First-principles data

HSE06 hybrid DFT predicts that InAs (P42/mnm) has a complexity factor of the electrons in HSE06 of 0.9, an electron mass in HSE06, in the lightest direction of 0.04 mₑ, an electron mass in HSE06, in the heaviest direction of 0.04 mₑ, a least vertical distance from the electrons' band to the next, near its edge, in HSE06 of 1.3 eV, an assured complexity factor of the electrons in HSE06 of 0.9 and an assured density-of-states mass of the electrons in HSE06 of 0.04 mₑ. G₀W₀@r2SCAN gives CrB-type niobium monoboride (Cmcm) a lifetime of electrons at 2 eV by G0W0 of 13.4 fs, an inelastic mean free path of electrons at 2 eV by G0W0 of 8.9 nm, an inelastic mean free path of electrons at 5 eV by G0W0 of 1.5 nm, a lifetime of holes at 2 eV by G0W0 of 15.2 fs and an inelastic mean free path of holes at 2 eV by G0W0 of 5.4 nm. r2SCAN meta-GGA gives the (001) face of KCuZrSe3 (Cmcm) a surface energy of 0.4 J/m2. HSE06 hybrid DFT predicts that LaZnPO (R-3m) has a volume of 18 Å³/atom. r2SCAN+rVV10 predicts that the (0001) surface of PdTe2 (P-3m1) has a work function of 4.9 eV. Boltzmann equation in PBEsol predicts that BaV3O8 (P2_1/m) (temperature: 300, grain: 50) (remark: without scattering by spins) has a mean lattice thermal conductivity at 300 K by the Boltzmann equation in PBEsol of 1.29 W/(m K), a lattice thermal conductivity in its worst direction at 300 K by the Boltzmann equation in PBEsol of 0.84 W/(m K), a ratio of the best direction's lattice thermal conductivity to the worst's at 300 K by the Boltzmann equation in PBEsol of 2.30 and a mean lattice thermal conductivity in grains of 50 nm at 300 K by the Boltzmann equation in PBEsol of 1.24 W/(m K). r2SCAN+U predicts that ScV2O6 (P2_1) (temperature: 300, grain: 20) (remark: without scattering by spins) has a lattice thermal conductivity in its best direction at 300 K by the Boltzmann equation in r2SCAN+U of 5.27 W/(m K), a mean lattice thermal conductivity with one isotope of each element at 300 K by the Boltzmann equation in r2SCAN+U of 4.18 W/(m K), a lattice thermal conductivity along a at 300 K by the Boltzmann equation in r2SCAN+U of 3.53 W/(m K), a lattice thermal conductivity along b at 300 K by the Boltzmann equation in r2SCAN+U of 3.76 W/(m K) and a lattice thermal conductivity along c at 300 K by the Boltzmann equation in r2SCAN+U of 5.26 W/(m K). r2SCAN meta-GGA predicts that Hf3ZnO (Cmcm) has a bulk modulus of 161 GPa. r2SCAN meta-GGA gives Ag6ZnIn2 (Cmcm) a density of 9.64 g/cm³, an energy above competing phases of 19 meV/atom, a cohesive energy of 2.64 eV/atom and a states at Fermi level of 0.29 per eV per atom. optB86b-vdW predicts that α-calcium hydride has a formation energy of -0.7 eV/atom. Measurements on it find a formation enthalpy of -192.5 kJ/mol (298 K). HSE06, without spin-orbit coupling gives MgZnS2 (P-4m2) a computed band gap in the photodiode of 3.85 eV. r2SCAN+rVV10 predicts that MgZn2Se3 (Imm2) has a density of 4.60 g/cm³, an energy above competing phases of 20 meV/atom and a cohesive energy of 3.24 eV/atom. r2SCAN+U with independent particles and HSE06's gap, where absorption reaches 1 per μm gives delafossite CuFeO2 (R-3m) (gap: HSE06, wavelength: 589, thickness: 100) (remark: by direct transitions alone, 0.19 eV above the indirect gap) a photon energy at which absorption reaches 1 per μm of 1.96 eV. r2SCAN meta-GGA predicts that the (102) surface of MnFeGa (P4/nmm) has a work function of 4.1 eV. r2SCAN meta-GGA predicts that CaPb2RuO6 (R-3) has a shear modulus of 43 GPa and a Young's modulus of 114 GPa. derived from AMSET without the carriers' screening of phonons (r2SCAN's bands fitted to HSE06's, with spin-orbit coupling), and from the phonons' Boltzmann equation (r2SCAN+rVV10) predicts that KLaTe2 (R-3m) has a peak figure of merit with electrons at 900 K for the lattice scaled from 300 K of 0.665. Meep, on r2SCAN with the gap of HSE06 predicts that orthorhombic germanium disulfide (Fdd2) has an efficiency of a flat lens's zone at 633 nm of 48.5 %. r2SCAN+rVV10 gives the (110) face of Cd4TeS3 (P-43m) a surface energy of 0.5 J/m2. Boltzmann equation in r2SCAN, with Zn's mass set to 24.3 gives MgZnO2 (R-3m) (temperature: 300, mass of: Zn, mass: 24.3) a share of the lattice thermal conductivity that is tunnelling between modes at 300 K by the Boltzmann equation in r2SCAN, with one element's mass changed of 3.00 %, a share of the heat-carrying phonons' scattering that is by four-phonon collisions at 300 K by the Boltzmann equation in r2SCAN, with one element's mass changed of 14.0 %, a free path beyond which half of the heat is carried at 300 K by the Boltzmann equation in r2SCAN, with one element's mass changed of 15.1 nm, a lattice thermal conductivity along a at 300 K by the Boltzmann equation in r2SCAN, with one element's mass changed of 21.81 W/(m K), a lattice thermal conductivity along b at 300 K by the Boltzmann equation in r2SCAN, with one element's mass changed of 21.81 W/(m K) and a lattice thermal conductivity along c at 300 K by the Boltzmann equation in r2SCAN, with one element's mass changed of 19.48 W/(m K). r2SCAN meta-GGA predicts that Zr2CAs (P63/mmc) has a bulk modulus of 170 GPa. r2SCAN meta-GGA gives ZrAuGa (P-6m2) a bulk modulus of 139 GPa. r2SCAN meta-GGA gives Mg8ZnN6 (P63/mcm) a density of 3.07 g/cm³, an energy above competing phases of 51 meV/atom and a cohesive energy of 3.71 eV/atom. r2SCAN+rVV10 gives the (001) face of YSb3Se6 (P2_1/m) a surface energy of 0.2 J/m2. HSE06 hybrid DFT gives LiNb2O5 (P-1) (non-spin-polarized) a computed band gap of 0.6 eV. r2SCAN meta-GGA predicts that Hf5Al3N (P63/mcm) has a shear modulus of 91 GPa and a Young's modulus of 224 GPa. r2SCAN meta-GGA gives the (311) face of Ta2Co6B (Fm-3m) a work function of 4.5 eV. Boltzmann equation in PET-MAD, on a structure that the potential relaxed and DFT didn't gives LiGeHAs2O8 (Pc) (temperature: 300) a mean lattice thermal conductivity at 300 K by the Boltzmann equation in a learned potential of 2.49 W/(m K), a lattice thermal conductivity in its best direction at 300 K by the Boltzmann equation in a learned potential of 2.78 W/(m K), a lattice thermal conductivity in its worst direction at 300 K by the Boltzmann equation in a learned potential of 2.15 W/(m K), a ratio of the best direction's lattice thermal conductivity to the worst's at 300 K by the Boltzmann equation in a learned potential of 1.29, a mean lattice thermal conductivity with one isotope of each element at 300 K by the Boltzmann equation in a learned potential of 2.50 W/(m K) and a mean width of the phonons, as a share of their frequency, at 300 K by the Boltzmann equation in a learned potential of 4.00 %. r2SCAN+U+rVV10 predicts that orthorhombic nickel arsenate has a computed least direct gap of 3.11 eV and a computed band gap with spin-orbit coupling of 2.98 eV. r2SCAN+rVV10 predicts that Cu2ZnSiTe4 (I-4) has a magnetic moment of 0.0 μB/atom. the Wannier-Mott model (on r2SCAN's masses and permittivity) gives MgZn7Se8 (C2) (remark: by the Wannier-Mott model) a computed binding energy of the exciton that the optical gap counts of 0.04 eV. r2SCAN+rVV10 predicts that NiSi3P4 (I-42m) has a shear modulus of 70 GPa and a Young's modulus of 176 GPa. r2SCAN+rVV10 predicts that Na3VOS3 (Pnma) has a magnetic moment of 0.0 μB/atom.